Simulation summary

Q: What does r²SCAN+rVV10//rev-vdW-DF2 give for an adlayer of CH on Rh(211) (1.07 nm² cell) (remark: the slab's lower magnetic state isn't used)?
A: The mean formation energy per adsorbate (13.1 per nm², against CH4(g) and H2(g)) is 1.23 eV, the mean formation energy per adsorbate (15.0 per nm², against CH4(g) and H2(g)) is 1.45 eV, the mean formation energy per adsorbate (15.9 per nm², against CH4(g) and H2(g)) is 1.55 eV and the mean formation energy per adsorbate (16.9 per nm², against CH4(g) and H2(g)) is 1.66 eV.

Task: estimate the r²SCAN+SOC + Boltzmann transport with a constant relaxation time result for Hg [P6/mmm] (r2SCAN structure) (remark: the same calculation in r2SCAN missed its lab check on Hall coefficients for a constant mean free path; the lattice has imaginary phonons at 295 K in one or more functionals).
Answer: ordinary weak-field Hall coefficient at 295 K (negative if electron-like) (field along a) -6.37 ×10⁻¹⁰ m³/C, ordinary weak-field Hall coefficient at 295 K (negative if electron-like) (field along c) -6.63 ×10⁻¹⁰ m³/C and ordinary weak-field Hall coefficient at 295 K (negative if electron-like) (averaged over directions) -6.46 ×10⁻¹⁰ m³/C

Q: What does r²SCAN+rVV10 give for Hf0.5Zr0.5O2 (polar orthorhombic Pca2₁) doped with Gd on 6.25% of the cation sublattice and charge-balanced by vacancies on 1.56% of O sites ((001) film at -1% biaxial strain, one quasi-random Hf15Zr15Gd2O63 cell, uniform polarization reversal with oxygen crossing the cation planes, through Pbcm) (remark: not checked against measurements)?
A: The switching barrier is 141.7 meV per formula unit, the energy of the reversed state relative to the start, with the dopants left in place is 3.4 meV per formula unit and the spontaneous polarization (half the charge switched along c) is 65.7 μC/cm².

Task: estimate the LAK on r²SCAN geometries result for a Ga atom (bonded to 4 O; 3.94 Å from the defect) at an O vacancy holding two H (charge +2; as one H on metal and a hydroxyl; the missing O was bonded to 1 In, 1 Ga and 2 Zn; nearest metals Zn at 1.7 Å, Ga at 2.0 Å, Zn at 2.1 Å, In at 3.0 Å and Ga at 3.4 Å) in amorphous indium gallium zinc oxide with an atomic ratio of In:Ga:Zn = 3:1:2 (remark: such values missed their lab check; a learned potential made the glass; includes a lasting rearrangement of the glass).
Answer: quadrupole coupling C_Q of ⁷¹Ga -18.4 MHz

Q: What does LDA give for (La + V)-doped rutile TiO2 (8-f.u. cell, Ti sites substituted with 1 La and 1 V) (lowest arrangement found, stress-free, space group P1, the ideal rutile cell's axes a ≤ b, single domain at 0 K and fixed strain) (remark: the same calculation in r2SCAN+rVV10 missed its lab check; the rutile cell is partly reconstructed; the cell is polar, so this may be a frozen ferroelectric's response; undoped rutile TiO2 comes out much too soft)?
A: The mean static permittivity is 34.9, the static permittivity along a is 31.2, the static permittivity along b is 31.9 and the static permittivity along c is 41.7.

Task: estimate the r²SCAN+rVV10//rev-vdW-DF2 result for the reaction NH3* → NH2* + H* on Ir(111) precovered with 1.9 (EtCp) per nm² (1.61 nm² cell) (remark: the same calculation in rev-vdW-DF2 missed its lab check on clean surfaces' barriers; the clean surface's cell may differ in width).
Answer: energy of the transition state less that on the clean surface, both relative to the gas 0.24 eV

Task: estimate the optB88-vdW//r²SCAN+rVV10 result for the reaction Mo(CO)6 → Mo(CO)5* + CO* at a full inhibitor layer of butyl(dimethylamino)dimethylsilane (bound by SiMe2(nBu)(NMe2) → SiC8H20N* + ½ H2; 2.0 per nm²), less one molecule per cell, on clean W(110) (1.48 nm² cell) (remark: not checked against measurements).
Answer: reaction energy (from the separated reactants to the adsorbed products) -4.69 eV

Q: What does r²SCAN on r²SCAN+rVV10 geometries give for a C atom (bonded to 2 F, and to Si and Co of the surface) of intact adsorbed CF2 on bare CoSi2(111), ending in a Si-Co-Si trilayer (coverage 0.91 per nm²) (remark: at best metastable, as a reacted form is lower)?
A: The Bader charge of C (ground state) is 0.56 e, the Bader charge of C (with the core hole, counting its charge) is 0.02 e and the adsorbate's gain of Bader electrons with the core hole (which overstates the charge transfer) is 0.95.

Task: estimate the HSE06 result for a Ti-for-Sn substitution in cassiterite (SnO2) (charge +1, spin 1/2, about C2v symmetry, nucleus: Sn with 6 O at 2.05 to 2.09 Å, 4.83 Å from the atom with the most spin, mean of 4 alike).
Answer: net spin on the atom (in its Voronoi cell) 0.000 electrons

Task: estimate the HSE06 (partly with r²SCAN force constants) + T-matrix and Boltzmann transport result for a C-for-Al substitution in α-Al2O3 [R-3c] (neutral, 1 unpaired electron, C relaxed off the site, 1e20 defects/cm³) (remark: the same calculation in r2SCAN missed its lab check; leaves out scattering by the defect's spin or reorientation).
Answer: lattice thermal conductivity at 300 K (perpendicular to c) 31.0 W/(m K) and lattice thermal conductivity at 300 K (along c) 31.8 W/(m K)

Task: estimate the DLPNO-CCSD(T)/CBS//B3LYP-D4 plus ωB97M-V/SMD solvation result for OH⁻-mediated Ge–Si bond scission in the SiGe model cluster GeH(SiH3)(OH)-SiH3 in water (3 further explicit waters, etchant at 1 mol/L, associative path) (remark: this method missed its lab check).
Answer: Gibbs energy of the reactant complex relative to the separated reactants (25 °C) 8.8 kJ/mol, Gibbs energy of the first transition state relative to the separated reactants (Ge-O forms and H transfer, 25 °C) 44.9 kJ/mol, Gibbs energy of the first intermediate relative to the separated reactants (adduct, 25 °C) 41.7 kJ/mol, Gibbs energy of the second transition state relative to the separated reactants (Ge-Si breaks, 25 °C) 87.3 kJ/mol, Gibbs energy of the second intermediate relative to the separated reactants (with the bond broken and a new group on the center, 25 °C) 82.7 kJ/mol and Gibbs energy of the third transition state relative to the separated reactants (H transfer, 25 °C) 90.3 kJ/mol

Task: estimate the LC-ωPBE-D3(BJ)/SMD//B3LYP-D4 with no outer waters and a literature proton hydration energy result for the aqueous-phase deprotonation [Ce(C2HO4)(H2O)7]²⁺ → [Ce(C2O4)(H2O)6]⁺ + H⁺ + H2O (ligand, in any protonation state: oxalate) (remark: the same calculation in ωB97M-V/SMD missed its lab check; the method's mean absolute error on like measurements is 4.1 log units).
Answer: pKa at 25 °C -1.0